First-principles data

crystal & symmetry & theory & remark & result \\
\hline
RaHg4 & I4/mmm & DFT-r2SCAN & - & ρλ product along the least favorable axis 24.3 ×10⁻¹⁶ Ω m² \\
orthorhombic Sr$_2$Ag$_4$Al$_3$ intermetallic & Fmmm & DFT-r2SCAN & elastically unstable & elastic modulus c$_{44}$ 29.2 GPa; elastic modulus c$_{55}$ -33.7 GPa; elastic modulus c$_{66}$ 33.8 GPa \\
orthorhombic BiInTe (bismuth indium telluride) & Pnma & r²SCAN+rVV10 & - & calculated minimum vertical gap between the valence and conduction bands 0.79 eV; calculated energy gap including spin-orbit interaction 0.27 eV \\
triclinic Ag$_9$Si$_2$O$_{11}$N & P1 & DFT-r2SCAN & - & 4d-projected electron count per Ag site in the occupied bands 9.8; normalized first moment of the occupied Ag 4d projected density of states about the VBM -2.54 eV; 3p-projected electron count per Si site in the occupied bands 0.9; normalized first moment of the occupied Si 3p projected density of states about the VBM -5.21 eV; 2p-projected electron count per N site in the occupied bands 1.8; normalized first moment of the occupied N 2p projected density of states about the VBM -9.28 eV \\
monoclinic AcON & C2/m & DFT-HSE06 & - & calculated band gap 1.96 eV \\
orthorhombic FeCo$_2$ intermetallic & Cmmm & DFT-r2SCAN & - & mean Fe Bader volume 10.9 Å³; mean Co Bader volume 11.4 Å³ \\
monoclinic Y$_4$Ga$_2$O$_9$ (yttrium gallium oxide) & P2$_1$/c & DFT-r2SCAN & - & mean atoms-in-molecules (AIM) charge on Y 2.26 e; mean atoms-in-molecules (AIM) charge on Ga 1.89 e; mean atoms-in-molecules (AIM) charge on O -1.42 e \\
orthorhombic NiSnTe (nickel tin telluride) & Pca2$_1$ & DFT-r2SCAN & - & E$_f$ -0.21 eV per atom \\
Rh7B3 & P63mc & DFT-r2SCAN & - & Re(ε) at 633 nm -12; imaginary part of the dielectric function at 633 nm 23 \\
tetragonal Ag$_4$Au$_5$ intermetallic & I4/mmm & DFT-r2SCAN & - & interband contribution to ε$_2$ at 0.5 eV 110; interband contribution to ε$_2$ at 0.75 eV 35; interband contribution to ε$_2$ at 1 eV 13; interband contribution to ε$_2$ at 1.25 eV 6.4; interband contribution to ε$_2$ at 1.5 eV 3.6; interband contribution to ε$_2$ at 2 eV 1.6 \\
trigonal FeYbPoO$_6$ & P$\bar{3}$1c & r²SCAN+U & - & calculated density 7.69 g/cm3 \\
hexagonal Zr$_6$CoAl$_2$ intermetallic & P$\bar{6}$2m & DFT-r2SCAN & - & magnitude of the Al quadrupole coupling constant 10.4 MHz; maximum aluminum nuclear quadrupole resonance (NQR) frequency 3.12 MHz \\
orthorhombic Cs$_2$CO$_3$ & Pnma & DFT-HSE06 & - & calculated minimum vertical gap between the valence and conduction bands 4.78 eV; calculated energy gap including spin-orbit interaction 4.78 eV \\
orthorhombic Mg$_2$HfZr$_4$ intermetallic & Cmmm & DFT-r2SCAN & - & Hf 5d partial density of states at the Fermi level per eV per Hf atom 1.00; Zr 4d partial density of states at the Fermi level per eV per Zr atom 1.11 \\
Nb2Cu & P4/nmm & DFT-r2SCAN & - & reflectivity at 450 nm 60 %; reflectivity at 550 nm 59 %; reflectivity at 633 nm 61 %; reflectivity at 650 nm 62 % \\
tetragonal CrRh$_2$ intermetallic & I4/mmm & DFT-r2SCAN & - & interband contribution to ε$_2$ at 3 eV 24; interband contribution to ε$_2$ at 5 eV 5.9 \\